First-principles data

According to r²SCAN+rVV10, a freestanding sheet of SnSSe (isotropic in-plane strain of +1.6%) (remark: doubtful) has a CBM depth below vacuum of 5.42 eV.

According to GGA-PBEsol, gamma-TiH (P42/mmc) (at 2.5 GPa) has a DOS near EF (about ±0.2 eV) of 0.555 states/eV per atom and an average electron speed at the Fermi level of 2.598 10⁵ m/s.

According to vdW-DF-cx, gamma-magnesium hydride (Pbcn, no. 60) (biaxially strained by -2% in the (001) plane) has a conduction-band effective mass of 0.52 m_e.

According to PBE+D3(BJ), VSnS2Se2 (P3m1, no. 156) (biaxially strained by +0.75% in the (0001) plane) has an out-of-plane strain normal to (0001) of -0.532 %.

At the PET-OMat-S (machine-learned potential) level, RuTiSi4 (R-3m, no. 166) shows a ΔEf of -0.31 eV per atom.

According to PBE+D3(BJ), Li2Mg2CO (R3m, no. 160) (at 6 GPa) has an average volume per atom of 10.3 A^3/atom.

According to GGA-PBEsol, CsInCl4 (P42/nmc) (-1.5% biaxial strain in the (001) plane) has a conduction-band effective mass of 0.58 m_e.

At the GW (G0W0 from PBE) level, ordered Sc0.5Al0.5N (P3m1, no. 156) (+1.5% uniaxial strain parallel to [0001]) shows a calculated E_gap of 4.17 eV.

At the GGA-PBE level, Pb2TiNbO6 (P4/mmm, no. 123) (at 15 GPa) shows a change in cell volume of -7.126 %.

According to GGA-PBEsol, RuNiCuAl (P4mm, no. 99) (+2% [001] uniaxial strain, lateral dimensions fixed) has a DOS near EF (about ±0.2 eV) of 1.001 states/eV per atom, an average electron speed at the Fermi level of 2.577 10⁵ m/s and a strain energy of 3.543 meV per atom.

At the LAK level, MnNi2 (I4/mmm, no. 139) (remark: not the ground state; doubtful) shows a largest atomic spin magnetic moment of 3.454 μ_B.

At the GGA-PBE level, Pb6SeS5 (C2/m, no. 12) ((010) biaxial strain, ε∥ = +1.5%, ε⊥ = 0) (remark: doubtful) shows a harmonic mean of the directional hole effective masses of 0.161 m_e.

At the r²SCAN level, Ti2CSn MAX phase (applied [11-20]–[1-100] shear of +1.5%) shows a nearest-neighbor distance averaged over all atoms of 2.337 Å, a shortest Ti–neighbor distance in the first coordination shell of 2.133 Å and a longest Ti–X distance (X = first-shell neighbor) of 2.152 Å.

At the GGA-PBEsol level, Sc2BiAlO6 (R3, no. 146) shows a conduction-band effective mass of 0.87 m_e.

According to RPBE, lithium niobate (LiNbO3) (P4/mbm, no. 127) has a ΔEf of -2.34 eV per atom. Experiment gives LiNbO3 (R3c) a formation enthalpy of -1338 kJ/mol.

According to r²SCAN+rVV10, ZrIn3 (Pm-3m) (remark: doubtful) has an average electron speed at the Fermi level of 6.668 10⁵ m/s.